Simulation summary

4H-carborundum (space group P6_3mc), As_Si-Sc_Si pair, 4H polytype, charge +1, spin 1/2, on the hexagonal site of Si and the quasi-cubic site of Si, about Cs symmetry, nucleus: C with 4 Si at 1.90 to 1.94 Å and 1 Sc at 2.89 Å, 3.18 Å from the atom with the most spin by r2SCAN on HSE06 geometries (remark: in a test radical the isotropic part was over 25% off the all-electron value) => isotropic ¹³C hyperfine coupling constant 5.86 MHz, ¹³C anisotropic hyperfine parameter b (A∥ = a + 2b) 3.46 MHz
C (space group Fd-3m), Mg on C's site next to Sn on C's site, charge -1, spin 1/2, about C1 symmetry, nucleus: C with 3 C at 1.43 to 1.55 Å and 1 Mg at 1.82 Å, with the most spin by r2SCAN on HSE06 geometries (remark: in a test radical the isotropic part was over 25% off the all-electron value) => isotropic ¹³C hyperfine coupling constant 176 MHz, ¹³C anisotropic hyperfine parameter b (A∥ = a + 2b) 48.6 MHz
polar orthorhombic hafnium(IV) oxide (space group Pca2_1), C_O-Ta_Hf pair, charge 0, spin 1/2, on the O site with 3 Hf at a mean 2.10 Å, about C1 symmetry, nucleus: C with 1 Ta at 1.96 Å and 2 Hf at 2.23 to 2.24 Å, part of the defect and with the most spin by r2SCAN on HSE06 geometries (remark: this charge is never the stable one; the electron may be partly the host's own; in a test radical the isotropic part was over 25% off the all-electron value) => isotropic ¹³C hyperfine coupling constant 84.9 MHz, ¹³C anisotropic hyperfine parameter b (A∥ = a + 2b) 55.3 MHz
β-Ga2O3 (space group C2/m), C on O's site next to Mg on Ga's site, charge +2, spin 1/2, on the O site with 3 Ga at a mean 1.91 Å and the Ga site with 6 O at a mean 2.00 Å, about C1 symmetry, nucleus: C with 2 O at 1.37 to 1.40 Å and 1 Ga at 2.01 Å, part of the defect and with the most spin by HSE06 => isotropic ¹³C hyperfine coupling constant 130 MHz, ¹³C anisotropic hyperfine parameter b (A∥ = a + 2b) 69.9 MHz, net spin within the atom's Voronoi cell 0.654 electrons, site-projected net spin of s character (PAW sphere) 0.030 electrons, Np↑ − Np↓ in the atom's PAW sphere 0.357 electrons
alpha-Al2O3 (space group R-3c), C on Al's site next to Ca on Al's site, charge +1, spin 1/2, about C1 symmetry, nucleus: C with 3 O at 1.28 to 1.30 Å, part of the defect, 2.71 Å from the atom with the most spin by PBEsol on HSE06 geometries (remark: a lower, rearranged state exists) => isotropic ¹³C hyperfine coupling constant 0.01 MHz, ¹³C anisotropic hyperfine parameter b (A∥ = a + 2b) 0.63 MHz, net spin within the atom's Voronoi cell 0.000 electrons